- clean Ni(111), ordered monolayer of the alcohol C8H18O (R-OH → RO* + ½ H2, R = octyl), molecules packed at 4.81 per nm², 1 to a cell: optB88-vdW on rev-vdW-DF2 geometries (remark: this kind of calculation missed its lab check; such changes were mostly too negative; noisy by about 0.05 eV) change in work function on coating -2.11 eV